Calculated properties

amorphous HfAl2O5 network, one Ne atom, at one cell's bottleneck, in a ring of 4 Al, 1 Hf and 5 O atoms, centred 1.87 Å from the nearest atom of the undisturbed glass, closest contact Ne to O 2.19 Å by transition-state theory on r2SCAN+rVV10 (remark: not checked against measurements; a learned potential made the glass; the top is approximate, as no saddle converged; uncertain by an order of magnitude or more; a real film may be far more permeable) → log10 P at 25 °C for that cell (dilute-gas permeability P in mol/(m·s·Pa)) -45.0, log10 P at 200 °C for that cell (dilute-gas permeability P in mol/(m·s·Pa)) -33.6, log10 P at 400 °C for that cell (dilute-gas permeability P in mol/(m·s·Pa)) -27.8
2H-MoS2:Fe (P63/mmc, [Fe] = 7.7×10²⁰ cm⁻³, 4.17% of Mo sites), bulk layered crystal, periodic neutral dopants, undoped r2SCAN+rVV10 lattice, site symmetry mm2, no SOC by TASK on r2SCAN+rVV10 geometries (remark: not checked against measurements; another form is close in energy, and other methods may prefer it) → computed mean energy of the minority-spin Fe d level in the gap (above the valence band edge) 1.03 eV, computed bottom of the minority-spin Fe d level in the gap (above the valence band edge) 0.62 eV, computed top of the minority-spin Fe d level in the gap (above the valence band edge) 1.19 eV, filling of the minority-spin Fe d level in the gap 0.0 %, share on Fe of the minority-spin Fe d level in the gap 49 %